Simulation summary

CdZnBe₂Si₄P₈ [C2] was studied in r2SCAN, where its average volume per atom equals 18.5 Å3/atom.